First-principles data

Formula  Space group  System  observed  Functional  Remark  Calculated band gap [eV]
YZrZn₂  #225  -  -  DFT-HSE06  -  0.00
HfZr2TiO8  Imm2  -  -  TASK  -  3.53
quaternary Heusler MnCoNiSn  -  +1% biaxial strain in the (001) plane, other dimensions held  -  AM05  -  0.00
TaVNi₆  #65  +1% uniaxial strain along [100]  -  HISS  -  0.00
B₂Al₄P₅As  #156  +1.5% biaxial strain in the (0001) plane  -  DFT-HSE06  -  1.37
Ge2MnSe4  R-3m  at 1 GPa  -  DFT-HSE06  -  0.00
VTaNbC₃  #44  -  -  HISS+SOC  -  0.00
BaCa₂SeO₆  #148  +2% biaxial strain in the (0001) plane  -  HLE16  -  2.67
hcp Ni  #194  -  Ni (phase not stated): band gap 0 eV (a metal, no gap)  WC  -  0.00
MgZnGeS₄  #82  -  -  evGW0@PBEsol  -  3.96
Ga2NSb  Pmc21  -1.2% uniaxial strain along [100]  -  DFT-HSE06  -  0.00
Li₂BiIO₆  #225  -  -  TASK  -  2.31
CaS₃  #41  -2.25% biaxial strain in the (001) plane, other dimensions held  -  DFT-HSE06  -  1.89
CrMn₂Ni  #123  -  -  DFT-r2SCAN  doubtful  0.00
Sr2ZnO2Br2  C2/m  +0.5% biaxial strain in the (100) plane  -  DFT-HSE06  -  5.09
CdPb₂S₃  #71  -  -  DFT-HSE06  -  1.18
CrW₃Sb₈  #89  -  -  DFT-HSE06  not the ground state  0.00
CdAlAsSe  R3m  -3% biaxial strain in the (0001) plane, other dimensions held  -  B3PW91  -  2.44
BeHg₂Zn₂Se₅  #119  -1.2% uniaxial strain along [100]  -  N12-SX  -  1.34
CaTiN₂  #59  -  -  EV93  -  0.93
GaAl₃Bi₄  #115  -  -  DFT-HSE06  -  0.00
InB₃AsSb₃  #156  -  -  DFT-PBEsol  -  0.00
AgCuMgSnTe₄  #82  +2% uniaxial strain along [001], other dimensions held  -  GW (G₀W₀@HSE06)  -  0.83
LuGeS  #129  -  -  DFT-HSE06  -  0.00
MgHfN₂  #166  -  -  DFT-HSE06  -  2.20
MgB2GeN4  I-42m  +2.4% uniaxial strain along [100]  -  evGW0@r²SCAN  -  4.56
Hf₃C₂O  #164  -  -  DFT-HSE06  -  0.00
WRh6Sn  P4/mmm  -  -  DFT-HSE06  -  0.00
chalcopyrite CuGaTe₂  -  +2% uniaxial strain along [100]  unstrained CuGaTe2 (chalcopyrite, I-42d): band gap 1.23 eV  DFT-HSE06  -  1.28
Rb₂HgTe  #225  on the lattice of K2HgTe  -  rSCAN  -  2.28
In2Ga5P3As4  R3m  -  -  vdW-DF3-opt2  -  0.37
1T-TiS₂  -  -  optical gap 0.7 eV (C6 (CdI2 type), 298 K, near-stoichiometric, slightly Ti-rich)  vdW-DF2  -  0.19